First-principles data

We ran PBEsol on the (11-20) CaHgO2 surface (space group P63/mmc) (d_slab = 5.3 Å) and found that its surface formation energy is 0.6 J/m².
We ran MS-B86bl on the (100) surface of CsRbTlSb (space group Imm2) (9.2 Å film) (remark: doubtful: it includes the strain energy of another functional's geometry) and found that its surface formation energy is 0.1 J/m².
When the (100) o-FeLuO3 surface (d_slab = 11.0 Å) is calculated with HSE12s (remark: doubtful: it includes the strain energy of another functional's geometry), the surface formation energy is 1.4 J/m².
We ran LDA on the (001) CuNi surface (space group C2/m) (d_slab = 7.7 Å) (remark: doubtful: it includes the strain energy of another functional's geometry) and found that its surface formation energy is 3.0 J/m².
We ran HSE06 on the (100) AgAl4Co2Ni surface (space group Cmmm) (d_slab = 9.1 Å) (remark: doubtful: it includes the strain energy of another functional's geometry) and found that its surface formation energy is 1.7 J/m².
When the (110) Fe3Mn surface (space group P4/mmm) (d_slab = 5.9 Å) is calculated with PBEsol (remark: doubtful), the surface formation energy is 2.8 J/m².
When the (110) surface of Sc2ZrCo3 (space group P4/mmm) (8.8 Å film) is calculated with r2SCAN+rVV10 (remark: doubtful: it includes the strain energy of another functional's geometry), the surface formation energy is 2.2 J/m².
When the (010) AsP5Y6 surface (space group C2/m) (d_slab = 11.9 Å) is calculated with r2SCAN+SOC (remark: doubtful: it includes the strain energy of another functional's geometry), the surface formation energy is 1.6 J/m².